[r2SCAN+rVV10] La2PbTiO6 (R3), Bi substituting for Pb, 1 in 4: net spin magnetisation per cell = 1 μB, highest spin magnetic moment among all atomic sites = 0.160 μB
[LDA] Mo2W2ReS9Te (Cm): magnetization M = 0.00 μB per atom